DFT results

crystal  space group  functional  remark  heat of formation [eV/atom]
Ga5PN3Sb  Imm2  optPBE-vdW  -  -0.1
ZnCdRb2F6  Fm-3m  HSE06  -  -2.6
Nb2Ge  P4/nmm  PET-MAD-S 1.6 (machine-learned potential)  -  -0.4
Pd2LaMgLi  I-4m2  PET-OMAD-S (machine-learned potential)  -  -0.6
InZn2PN4  Pmn21  r2SCAN+D4  doubtful: it includes the strain energy of another functional's geometry  -0.5
Ni5Ta  Cmmm  OFR2  doubtful: it includes the strain energy of another functional's geometry  -0.2
In2Pd3  I4/mmm  HSE06  -  -0.7
NiCaBaSbO6  F-43m  r²SCAN  -  -2.0
SrSnS3  C2/m  HSE06  -  -1.1
In4P2AsSb  P3m1  SOGGA  -  -0.1
Sn2CdPb3Te6  Amm2  r²SCAN  -  -0.4
Cu2Cd2SiGe  P-6m2  mBEEF  -  0.3
PdRhAs  P4/nmm  PET-MAD-S 1.6 (machine-learned potential)  -  -0.5
ZrHf3C4  Pmmm  LDA  -  -1.0
Ca8ZnAg3  P422  r²SCAN  -  -0.2
SrMg2H6  P4/mmm  PET-OMAD-S (machine-learned potential)  -  -0.4
Cu2CdSiO4  C2/m  PBEsol  -  -1.4
AgLi3Cs2Cl4I2  P1  r2SCAN+D3(BJ)-ATM+SOC  doubtful: it includes the strain energy of another functional's geometry  -1.8
InCd2LiTe4  I-42m  LAK  doubtful: it includes the strain energy of another functional's geometry  -0.7
MgZn4S2Se3  R3m  MACE-MPA-0 (machine-learned potential)  -  -0.9
SnCdCu2Se2S2  Fmm2  MACE-MPA-0 (machine-learned potential)  -  -0.4
Nb3Ta2TiC3  R3  r²SCAN  -  -0.7
Hf3ZrIr4As4  P-43m  r²SCAN  -  -1.0
WLu6O12  R-3  PBEsol  -  -3.4
Ti3TaAl2C2  P3m1  PET-MAD-S 1.6 (machine-learned potential)  -  -0.8
Hg2B  P-3m1  r²SCAN  -  0.4
PbHfGe2O8  Cmmm  PBEsol  -  -1.9
Hg3SbI3  Pm  PET-OMAD-S (machine-learned potential)  -  -0.3
Sn2ScMg  P4/mmm  MS-B86bl  -  -0.5
MoZr3Si2  Cmmm  r2SCAN+SOC  doubtful: it includes the strain energy of another functional's geometry  -0.5
Au2ZrLaGe2  P-3m1  r²SCAN  -  -0.8
α-AuTi  -  vdW-DF3-opt1  -  -0.5